We ran DFT-HSE06 on the (110) surface of NbV5W4 in P4/mmm (6.5 Å film) and found that its theoretical band gap is 0.00 eV.
When a neutral Ir-on-Zn antisite in Sr2IrZn in R3m (28-atom cell, from the pure elements) is calculated with DFT-HSE06 (remark: doubtful: it includes the strain energy of another functional's geometry), the defect formation energy is 0.21 eV.
When a substitutional Ta atom (site 1 of 2) in titanium in C2/m (substitution level 1/36) is calculated with DFT-PBEsol, the density of states within about 0.4 eV of the Fermi level is 1.427 states/eV per atom.
We ran DFT-r2SCAN on MoPt2Cu in P4/mmm and found that its lattice constant a is 2.762 Å, its lattice constant c is 7.491 Å, its density is 15.97 g/cm³, its mean distance to the nearest neighbour is 2.688 Å and its shortest distance between two atoms is 2.670 Å.
When the (11-20) face of AlSnO3 in P-31m (slab thickness = 7.5 Å) is calculated with DFT-PBEsol (remark: doubtful: a missing or small moment may come from starting with too little spin, or none), the work function is 3.89 eV.
We ran TPSS on CdPbTa2O7 in Imma and found that its theoretical band gap is 2.38 eV.
When a neutral Ni vacancy in Rb2Co2NiS4 in Fmmm (36-atom cell, from the pure elements) is calculated with DFT-HSE06 (remark: doubtful: it includes the strain energy of another functional's geometry), the defect formation energy is 2.85 eV.
When Fe4Pt4Pd2MnNi5 in P2/m is calculated with DFT-r2SCAN, the energy of formation is -0.23 eV per atom.
When the (10-11) face of RaCd2Sb2 in P-3m1 (slab thickness = 11.1 Å) is calculated with DFT-r2SCAN, the ionization potential is 3.77 eV.
When BiSb5Se4S2Te3 in P1 is calculated with HSE06+D3, the volume is 29.0 Å³ per atom.
When the (10-11) face of Ta3C2 in R-3c (slab thickness = 4.5 Å) is calculated with DFT-PBEsol, the work function is 3.83 eV.
When the (010) face of Ga2AlAs3 in Cc (slab thickness = 10.4 Å) is calculated with DFT-HSE06, the ionization potential is 5.48 eV.